{"formula": "CaCuAu₁₁", "sg": "C2/m, No. 12", "xc": "DFT (r2SCAN)", "mean Bader charge on calcium atoms [e]": 1.54, "mean Bader charge on copper atoms [e]": 0.38, "mean Bader charge on gold atoms [e]": -0.17}
{"formula": "Pt₂TiS₆", "sg": "C2/m, No. 12", "xc": "r2SCAN+rVV10", "mean Bader charge on platinum atoms [e]": 0.52, "mean Bader charge on titanium atoms [e]": 1.89, "mean Bader charge on sulfur atoms [e]": -0.49}
{"formula": "Pd₃Al₂", "sg": "I4/mmm, No. 139", "xc": "DFT (r2SCAN)", "mean Bader charge on palladium atoms [e]": -1.29, "mean Bader charge on aluminum atoms [e]": 1.93}
{"formula": "CsSrAsS₄", "sg": "P2₁/m, No. 11", "xc": "r2SCAN+rVV10", "mean Bader charge on cesium atoms [e]": 0.84, "mean Bader charge on strontium atoms [e]": 1.57, "mean Bader charge on arsenic atoms [e]": 1.19, "mean Bader charge on sulfur atoms [e]": -0.90}
{"formula": "La₂Au₄ZnBi", "sg": "P-3m1, No. 164", "xc": "DFT (r2SCAN)", "mean Bader charge on lanthanum atoms [e]": 1.67, "mean Bader charge on gold atoms [e]": -0.89, "mean Bader charge on zinc atoms [e]": 0.33, "mean Bader charge on bismuth atoms [e]": -0.13}
{"formula": "La₂PdAu₃In₄", "sg": "P-4m2, No. 115", "xc": "DFT (r2SCAN)", "mean Bader charge on lanthanum atoms [e]": 1.64, "mean Bader charge on palladium atoms [e]": -0.78, "mean Bader charge on gold atoms [e]": -1.24, "mean Bader charge on indium atoms [e]": 0.30}
{"formula": "scandium thiophosphate", "sg": "P2₁/c, No. 14", "xc": "r2SCAN+rVV10", "mean Bader charge on scandium atoms [e]": 1.87, "mean Bader charge on phosphorus atoms [e]": 1.64, "mean Bader charge on sulfur atoms [e]": -0.88}
{"formula": "BaAuP", "sg": "P6₃/mmc, No. 194", "xc": "r2SCAN+rVV10", "mean Bader charge on barium atoms [e]": 1.36, "mean Bader charge on gold atoms [e]": -0.55, "mean Bader charge on phosphorus atoms [e]": -0.82}
{"formula": "C₆H₉N₃O₅S", "sg": "Cc, No. 9", "xc": "r2SCAN+rVV10", "mean Bader charge on carbon atoms [e]": 0.02, "mean Bader charge on hydrogen atoms [e]": 0.33, "mean Bader charge on oxygen atoms [e]": -0.90, "mean Bader charge on nitrogen atoms [e]": -0.60, "mean Bader charge on sulfur atoms [e]": 3.23}
{"formula": "Fr₃Hg₂Cl₂F₅", "sg": "I4/mmm, No. 139", "xc": "r2SCAN+rVV10", "mean Bader charge on francium atoms [e]": 0.91, "mean Bader charge on mercury atoms [e]": 1.20, "mean Bader charge on chlorine atoms [e]": -0.65, "mean Bader charge on fluorine atoms [e]": -0.77}
{"formula": "Pd₃SbAs", "sg": "C2/m, No. 12", "xc": "DFT (r2SCAN)", "mean Bader charge on palladium atoms [e]": -0.19, "mean Bader charge on antimony atoms [e]": 0.51, "mean Bader charge on arsenic atoms [e]": 0.07}
{"formula": "CaYAuTe₃", "sg": "Cmcm, No. 63", "xc": "r2SCAN+rVV10", "mean Bader charge on calcium atoms [e]": 1.49, "mean Bader charge on yttrium atoms [e]": 1.86, "mean Bader charge on gold atoms [e]": -0.50, "mean Bader charge on tellurium atoms [e]": -0.95}
{"formula": "V₃Ru₄Ge", "sg": "R-3m, No. 166", "xc": "DFT (r2SCAN)", "mean Bader charge on vanadium atoms [e]": 1.12, "mean Bader charge on ruthenium atoms [e]": -0.88, "mean Bader charge on germanium atoms [e]": 0.15}
{"formula": "Pd6Cu2Ga", "sg": "Fmmm", "xc": "DFT (r2SCAN)", "mean Bader charge on palladium atoms [e]": -0.21, "mean Bader charge on copper atoms [e]": 0.26, "mean Bader charge on gallium atoms [e]": 0.74}
{"formula": "β-Cu2V2O7", "sg": "C2/c", "xc": "r2SCAN+U", "mean Bader charge on copper atoms [e]": 1.32, "mean Bader charge on vanadium atoms [e]": 2.31, "mean Bader charge on oxygen atoms [e]": -1.04}
{"formula": "perovskite cerium scandate", "xc": "r2SCAN+U", "mean Bader charge on cerium atoms [e]": 2.12, "mean Bader charge on scandium atoms [e]": 2.07, "mean Bader charge on oxygen atoms [e]": -1.40}
{"formula": "Pt5SiAs", "sg": "P4/mmm", "xc": "DFT (r2SCAN)", "mean Bader charge on platinum atoms [e]": -0.45, "mean Bader charge on silicon atoms [e]": 1.79, "mean Bader charge on arsenic atoms [e]": 0.47}
{"formula": "La₂In₃Ga", "sg": "Fmmm, No. 69", "xc": "DFT (r2SCAN)", "mean Bader charge on lanthanum atoms [e]": 1.45, "mean Bader charge on indium atoms [e]": -0.73, "mean Bader charge on gallium atoms [e]": -0.71}
{"formula": "CoPtSn₄", "sg": "P4/mmm, No. 123", "xc": "DFT (r2SCAN)", "mean Bader charge on cobalt atoms [e]": -0.50, "mean Bader charge on platinum atoms [e]": -1.31, "mean Bader charge on tin atoms [e]": 0.45}
{"formula": "AlSnP14", "sg": "Pnma", "xc": "DFT (r2SCAN)", "mean Bader charge on aluminum atoms [e]": 2.12, "mean Bader charge on tin atoms [e]": 0.86, "mean Bader charge on phosphorus atoms [e]": -0.21}
{"formula": "Ti₂V₂Ga", "sg": "C2/m, No. 12", "xc": "DFT (r2SCAN)", "mean Bader charge on titanium atoms [e]": 0.84, "mean Bader charge on vanadium atoms [e]": -0.23, "mean Bader charge on gallium atoms [e]": -1.20}
{"formula": "Zr3CoAu", "sg": "C2/m", "xc": "DFT (r2SCAN)", "mean Bader charge on zirconium atoms [e]": 1.19, "mean Bader charge on cobalt atoms [e]": -1.89, "mean Bader charge on gold atoms [e]": -1.68}
{"formula": "Mg₃Pd₂Ag₂", "sg": "C2/m, No. 12", "xc": "DFT (r2SCAN)", "mean Bader charge on magnesium atoms [e]": 1.57, "mean Bader charge on palladium atoms [e]": -1.57, "mean Bader charge on silver atoms [e]": -0.78}
{"formula": "Cs₂Cd₂AsP", "sg": "P4mm, No. 99", "xc": "r2SCAN+rVV10", "mean Bader charge on cesium atoms [e]": 0.69, "mean Bader charge on cadmium atoms [e]": 0.49, "mean Bader charge on arsenic atoms [e]": -1.15, "mean Bader charge on phosphorus atoms [e]": -1.22}
{"formula": "Sr₆TeSe₂S₃", "sg": "C2/m, No. 12", "xc": "r2SCAN+rVV10", "mean Bader charge on strontium atoms [e]": 1.51, "mean Bader charge on tellurium atoms [e]": -1.44, "mean Bader charge on selenium atoms [e]": -1.50, "mean Bader charge on sulfur atoms [e]": -1.54}
{"formula": "Ra₂SrSe₃", "sg": "P-3m1, No. 164", "xc": "r2SCAN+rVV10", "mean Bader charge on radium atoms [e]": 1.46, "mean Bader charge on strontium atoms [e]": 1.53, "mean Bader charge on selenium atoms [e]": -1.48}
{"formula": "CePN₃", "sg": "Cmcm, No. 63", "xc": "DFT (r2SCAN)", "mean Bader charge on cerium atoms [e]": 2.24, "mean Bader charge on phosphorus atoms [e]": 3.60, "mean Bader charge on nitrogen atoms [e]": -1.95}
{"formula": "HoAgPb", "sg": "P63mc", "xc": "DFT (r2SCAN)", "mean Bader charge on holmium atoms [e]": 1.56, "mean Bader charge on silver atoms [e]": -0.69, "mean Bader charge on lead atoms [e]": -0.87}
{"formula": "Ag3NbI2F6", "sg": "C2/m", "xc": "DFT (r2SCAN)", "mean Bader charge on silver atoms [e]": 0.50, "mean Bader charge on niobium atoms [e]": 3.15, "mean Bader charge on iodine atoms [e]": -0.24, "mean Bader charge on fluorine atoms [e]": -0.69}
{"formula": "Li₂RuCdH₆", "sg": "Cm, No. 8", "xc": "DFT (r2SCAN)", "mean Bader charge on lithium atoms [e]": 0.89, "mean Bader charge on ruthenium atoms [e]": 0.04, "mean Bader charge on cadmium atoms [e]": 0.72, "mean Bader charge on hydrogen atoms [e]": -0.42}
{"formula": "Ti2RuPt", "sg": "P4/mmm", "xc": "DFT (r2SCAN)", "mean Bader charge on titanium atoms [e]": 1.48, "mean Bader charge on ruthenium atoms [e]": -1.33, "mean Bader charge on platinum atoms [e]": -1.64}
{"formula": "Cs₃PSe₄", "sg": "Pnma, No. 62", "xc": "r2SCAN+rVV10", "mean Bader charge on cesium atoms [e]": 0.79, "mean Bader charge on phosphorus atoms [e]": 0.57, "mean Bader charge on selenium atoms [e]": -0.74}